## CCHCO* on Ru(10-15)
optB88-vdW//rev-vdW-DF2 results
remark: the same calculation in rev-vdW-DF2 missed its lab check
formation energy referenced to gas-phase CH4, H2O and H2: 3.02 eV

## CCC adsorbed on Mo(321)
optB88-vdW//rev-vdW-DF2 results
remark: the same calculation in rev-vdW-DF2 missed its lab check
energy of formation from CH4(g) and H2(g): 3.28 eV

## Mo(PF3)3(ads) on β-Mo2N(001) (Mo/N-term.)
optB88-vdW//rev-vdW-DF2 results
remark: the same calculation in rev-vdW-DF2 missed its lab check
formation energy w.r.t. Mo(s) + HF(g) + PH3(g) + H2(g): -7.74 eV

## an interstitial O2 molecule in amorphous InGaZnO4 (cooled at 270 K/ps), at a site beside a void where it rests at charge 0 as a triplet O2 molecule, with O bonded to no metal, and O bonded to In at 2.52 Å, Fermi level at the conduction band minimum, against O2 gas
r²SCAN results
remark: a learned potential made the glass; not checked against measurements, and a related check on crystals missed; without dispersion; one site in one model; in a larger cell the conduction band may take its electrons
defect formation energy, q = -2: 0.07 eV

## atomic H adsorbed on Rh(111) precovered with 3.0 I per nm², 1.01 nm² cell
optB88-vdW//rev-vdW-DF2 results
remark: the same calculation in rev-vdW-DF2 missed its lab check on clean surfaces
formation energy referenced to gas-phase H2: -0.43 eV
change in adsorption energy relative to the clean surface (positive = weaker binding): 0.03 eV

## CF adsorbed on Co(0001)
optB88-vdW//rev-vdW-DF2 results
remark: the same calculation in rev-vdW-DF2 missed its lab check
formation energy referenced to gas-phase CH4, HF and H2: 1.52 eV

## adsorbed H atom on Co/Si-terminated CoSi(100) in the presence of preadsorbed Si (13.7 atoms nm⁻²), in-plane cell area 1.17 nm²
RPBE//rev-vdW-DF2 results
remark: the same calculation in rev-vdW-DF2 missed its lab check on clean surfaces
formation energy referenced to gas-phase H2: -0.48 eV
change in adsorption energy relative to the clean surface (positive = weaker binding): -0.36 eV

## Ni(CH3NC(CH3)NCH2)(Me-amd) adsorbed on Ni/Si-terminated NiSi(111), Me-amd: N,N'-dimethylacetamidinate
RPBE//rev-vdW-DF2 results
remark: the same calculation in rev-vdW-DF2 missed its lab check
formation energy w.r.t. Ni(s) + CH4(g) + NH3(g) + H2(g): 9.17 eV

## CH2CHCH adsorbed on Al/Ni-terminated NiAl(110)
RPBE//rev-vdW-DF2 results
remark: the same calculation in rev-vdW-DF2 missed its lab check
energy of formation from CH4(g) and H2(g): 4.54 eV

## interstitial H in amorphous In-Zn oxide (In:Zn = 1:3), mean over 4 sites with 1 In + 2 Zn around the site, Fermi level at the conduction band minimum, against ½H2
HSE results
remark: a learned potential made the glass; not checked against measurements; some of its traps are shallow in r2SCAN, and may ionise in a larger cell
E_f (q = -1, hydride only at q = -1): 1.24 eV

## a-In-Zn-O (In:Zn = 1:2) containing an F_i defect, site occupied as fluoride at defect charge -1, F lying 2.21 and 2.26 Å from two In cations and 2.28 Å from one Zn, electron chemical potential at the CBM, ½F2 reference state
HSE results
remark: a learned potential made the glass; not checked against measurements; one site in one model
defect formation energy, q = -1: -2.77 eV

## AlBrCl3 adsorbed on Al-terminated Al3Ti(110)
r²SCAN+rVV10//rev-vdW-DF2 results
remark: the same calculation in rev-vdW-DF2 missed its lab check; some starts fell apart, so it may be short-lived
formation energy w.r.t. Al(s) + HBr(g) + HCl(g) + H2(g): -6.04 eV

## SiHCl on Si-terminated Mo3Si(110)
rev-vdW-DF2 results
remark: this method missed its lab check; some starts fell apart, so it may be short-lived
formation energy referenced to gas-phase SiH4, HCl and H2: -1.80 eV

## O-vacancy defect near the interface of an amorphous HfO2 film on amorphous InGa3Zn2O8, with the Fermi level at the a-InGa3Zn2O8 VBM and O2 molecules as reference state, 2.5 Å into a-InGa3Zn2O8 from interface 1, bonds to 2 gallium and 1 indium
r²SCAN results
remark: one site in one model; not converged with the cell's size; not checked against measurements
formation energy (q = +1): 1.89 eV

## CCH2OH* on Ir(111)
optB88-vdW//rev-vdW-DF2 results
remark: the same calculation in rev-vdW-DF2 missed its lab check
formation energy referenced to gas-phase CH4, H2O and H2: 1.63 eV

## CoCl adsorbate on Si-terminated CoSi2(111) bearing 2.7 Co atoms nm⁻², in-plane cell area 1.12 nm²
r²SCAN+rVV10//rev-vdW-DF2 results
remark: the same calculation in rev-vdW-DF2 missed its lab check on clean surfaces; may include the slab's own magnetism; the program warned about an electronic state
ΔEf (vs. Co(s), HCl(g), H2(g)): -0.93 eV
change in adsorption energy relative to the clean surface (positive = weaker binding): 0.12 eV

## near-interfacial H_i defect in the SiO2-on-Si(001) structure (model #3), 0.5 Å into the amorphous SiO2 from interface 1, bonded to 1 Si at charge +1, bonded to 1 Si at charge -1, Fermi level at the VBM of Si, against H2 molecules
r²SCAN results
remark: one site in one model; not checked against measurements
formation energy (q = +1): -0.24 eV
formation energy (q = -1): 1.82 eV

## SiCl on Si-terminated NbSi2(10-12)
optB88-vdW//rev-vdW-DF2 results
remark: the same calculation in rev-vdW-DF2 missed its lab check
formation energy referenced to gas-phase SiH4, HCl and H2: -1.56 eV

## AlCl2* on W(110)
r²SCAN+rVV10//rev-vdW-DF2 results
remark: the same calculation in rev-vdW-DF2 missed its lab check; a pose with a barely broken bond is lower; some starts fell apart, so it may be short-lived
ΔEf (vs. Al(s), HCl(g), H2(g)): -4.05 eV

## an O vacancy near the interface of amorphous SiO2 on amorphous InGaZnO4 (model 2), 2.3 Å into the amorphous InGaZnO4 from interface 1, at a site bonded to 1 Ga + 1 In + 1 Zn, Fermi level at the VBM of amorphous InGaZnO4, against O2 molecules
HSE results
remark: one site in one model; the defect moves or rebonds away from this site; not converged with the cell's size; an unsure charge correction; a lower structure may be missing; not checked against measurements
formation energy (q = +2): -2.72 eV

## an O vacancy near the interface of Al2O3 on cation-terminated In0.5Ga0.5As(001), 5.8 Å into the amorphous Al2O3 from interface 2, the lower cation-terminated (001) face of In0.5Ga0.5As against Al2O3, at a site bonded to 3 Al, Fermi level at the VBM of In0.5Ga0.5As, against O2 molecules
r²SCAN results
remark: one site in one model; not converged with the cell's size; not checked against measurements
formation energy (q = +1): 6.17 eV

## one added water molecule (whole or as two hydroxyls) in amorphous In-Ga-Zn oxide (In:Ga:Zn = 4:2:3), at a site beside a void where it rests at charge 0 as two hydroxyls, with O bonded to In at 2.19 Å, In at 2.19 Å, Ga at 2.29 Å, and O bonded to In at 2.13 Å, In at 2.16 Å, Fermi level at the conduction band minimum, against water vapour
HSE results
remark: a learned potential made the glass; not checked against measurements, and a related check on crystals missed; without dispersion; one site in one model
defect formation energy, q = 0: -0.46 eV

## peroxy linkage formed by self-trapped holes (charge state +2) in an amorphous oxide of In and Zn in the atomic ratio 2:1, on atoms within a few Å of an O site at the top of the valence band, originally bonded to Zn at 1.89 Å, In at 2.05 Å, Zn at 2.10 Å, In at 2.19 Å, Fermi level at the conduction band minimum, against the perfect film
HISS results
remark: a learned potential made the glass; not checked against measurements, and a related check on crystals missed; one site in one model; includes a lasting rearrangement of the glass
defect formation energy, q = +2: 3.38 eV

## CHCHCHCHCHCH adsorbed on Cu(111)
optB88-vdW//rev-vdW-DF2 results
remark: the same calculation in rev-vdW-DF2 missed its lab check
energy of formation from CH4(g) and H2(g): 7.80 eV